DFT results

## C14H15BrN2O (space group P2_1)
r2SCAN+rVV10 results
elastic constant (C11): 14.8 GPa
elastic constant (C12): 4.6 GPa
elastic constant (C13): 6.5 GPa
elastic constant (C22): 21.3 GPa
elastic constant (C23): 8.5 GPa
elastic constant (C33): 20.6 GPa

## Ru5V4Sc (space group P4/mmm)
DFT-r2SCAN results
log moment slope with log volume: 5.23
hydrostatic bulk modulus: 223 GPa

## AgTlKBr5 (space group C2/c)
r2SCAN+rVV10 results
field gradient Vzz (Ag): -11.2 ×10²¹ V/m²
field gradient's asymmetry (Ag): 0.05

## Rh2MgY3 (space group P4/mmm)
DFT-r2SCAN results
volume: 22.6 Å³/atom